DFT results

At the hybrid DFT (HSE06) level, WS₂O (space group P6/mmm, #191) shows a Debye temperature from elastic constants of 448.0 K.